DFT results

Gd2S3-type Y$_2$O$_3$ in Pnma, S substitutional on O (S$_{O}$), site 4c at 0.03 0.25 0.39, in the growth that favours it most / r²SCAN with HSE06 band edges (remark: further charges may be stable) / formation energy (charge +2, Fermi level at VBM): 0.18 eV
half-Heusler LiAlGe, H in an interstitial position (H$_{i}$) / DD-RSH-CAM / (+/−) thermodynamic transition level above the valence band edge: 0.13 eV / (+/−) thermodynamic transition level below the conduction band edge: 0.23 eV
ZnMn$_{11}$O$_{16}$ in C222 / r2SCAN / Weiss constant θ: -379 K
HgIn$_4$Br$_4$ in C2/m / r²SCAN+rVV10 / zz component of the Hg electric-field-gradient tensor in its principal axis system: -16.6 ×10²¹ V/m² / Hg quadrupolar asymmetry parameter η$_Q$: 0.85 / absolute value of eQV_zz/h at the mercury nucleus: 156 MHz / highest NQR transition frequency for Hg: 86.8 MHz
Cr$_5$Ir in P4/mmm / r²SCAN with spin–orbit coupling / magnetocrystalline anisotropy energy per unit volume: -6.02 MJ/m³ / magnetic anisotropy energy (MAE): -0.59 meV per magnetic atom
wolframite-type MgWO4 in P2/c, Fe on Mg's site, in the growth that favours it most / r²SCAN with HSE06 band edges (remark: further charges may be stable) / defect formation energy at mid-gap: -0.79 eV
RuVSe$_4$ in P1 / r²SCAN+rVV10 / product of resistivity and electron mean free path along the least favourable axis: 180 ×10⁻¹⁶ Ω m²
YWN3 in P21/m, W on Y's site / r²SCAN with HSE06 band edges / luminescence band width at 300 K for capture of a hole by the defect with charge +2: 0.48 eV